Calculated properties

At the r2SCAN level, Zr₂PdIn in P4/mmm, tetragonal shows an unscreened free-carrier plasma energy ħω_p of 4.50 eV, a lowest bulk plasmon energy of 12.98 eV, a LSPR quality factor −ε′/ε″ (λ = 633 nm) of 0.08, a solar-weighted absorptance of an optically thick sample of 43 %, a daylight transmission at 10 nm thickness of 30 % and an energy width ΔE of the hyperbolic window of 0.00 eV.

At the r²SCAN+U level, Li₆NiBr₈ in Fm-3m, cubic shows an atomic volume of 21.6 Å^3/atom.

According to HSE06, Au₃Se₅ in P1, triclinic has a calculated min. direct gap of 0.70 eV, a calculated band-gap energy (incl. SOC) of 0.28 eV and a calculated lowest direct bandgap including spin-orbit interaction of 0.64 eV.

At the r2SCAN level, GdMgGa in P-62m shows a bare plasma frequency ωpl of 1.04 eV, a Fermi velocity vF (rms) of 2.96 ×10⁵ m/s, a ρ0 × λ of 143 ×10⁻¹⁶ Ω m², a minimum plasma frequency of 0.74 eV, an ωp,max of 1.48 eV and a product of bulk resistivity and mean free path (ρ0λ) along the optimal axis of 81.3 ×10⁻¹⁶ Ω m².